Calculated properties

zircon (ZrSiO$_{4}$), $\mathrm{Al_{i}}$, ground-state configuration along the migration path by HSE06 (remark: not checked against measurements) -> trace of the relaxation volume tensor for q = +3, E$_{F}$ at the VBM 8.9 Å^3, V$_{rel}$ (q = +3, E$_{F}$ = CBM) 22.2 Å^3
the aqueous cleavage of the Si-H bond of Si(CH3)3-H (a cluster model of hydrogen-rich SiC or SiCO) by HF, 3 further explicit waters, etchant at 1 mol/L, direct path with no adduct by ωB97M-V/SMD//B3LYP-D4 (remark: this method missed its lab check) -> electronic energy of the pre-reaction complex with respect to the separated reactants -17.1 kJ/mol, relative electronic energy of the TS (Si-F formation, Si-H cleavage, 4 H transfers) vs. separated reactants 76.2 kJ/mol, E$_{el}$(product complex) − E$_{el}$(separated reactants) -95.2 kJ/mol
amorphous Ga-Zn oxide (Ga:Zn = 5:1), Ga atom (bonded to 4 O at 1.81 to 1.87 Å) (the highest in coupling of 3 such), defect-free, quenched sample 5 by r²SCAN with semicore states (remark: such values missed their lab check; a learned potential made the glass) -> ⁷¹Ga quadrupolar coupling constant C_Q 13.7 MHz
Ge(100)-(2×1), with one F on each dimer atom, etch step (*Ge)2(*GeF)GeF + H2O(g) + H2O(g) → (*Ge)2(*GeF)Ge(OH) + HF(g) + H2O(g) (H2O replacing F, with a second H2O as the proton's relay), 1.28 nm² cell by transition-state theory on HSE06-D3(BJ)//r²SCAN+rVV10 with a ωB97M-V cluster correction (remark: r2SCAN+rVV10 missed its lab check on barriers; the products lie above the transition state) -> log10 of the rate constant in s⁻¹ for reaction from the adsorbed state at 25 °C 5.3, log10 of the rate constant in s⁻¹ for reaction from the adsorbed state at 250 °C 8.1, log10 of the rate constant in s⁻¹ for reaction from the adsorbed state at 600 °C 9.5